Calculated properties

Q: What does DFT-PBE give for the (101) face of CaBe2Ge2-type LaNi2As2 (no spin)?
A: The specific surface energy is 1.02 J m-2.